Calculated properties

Compound & Symmetry & Method & Result \\
\hline
IrRhTi$_{2}$As$_{2}$ & Pm, #6 & DFT-r2SCAN & nearest-neighbour Rh–As distance 2.53 angstrom; nearest-neighbour Ir–As distance 2.54 angstrom; nearest-neighbour Ti–Rh distance 2.54 angstrom \\
AuFrSiS$_{3}$ & C2/m, #12 & r2SCAN+rVV10 & nearest-neighbour Si–S distance 2.10 angstrom; nearest-neighbour Au–S distance 2.30 angstrom; nearest-neighbour Fr–S distance 3.68 angstrom \\
Au$_{2}$PtSc$_{8}$ & C2/m, #12 & DFT-r2SCAN & nearest-neighbour Sc–Au distance 2.70 angstrom; nearest-neighbour Sc–Pt distance 2.74 angstrom \\
PuB$_{2}$H$_{8}$ & R$\bar{3}$m, #166 & DFT-r2SCAN & nearest-neighbour B–H distance 1.20 angstrom; nearest-neighbour Pu–H distance 2.40 angstrom \\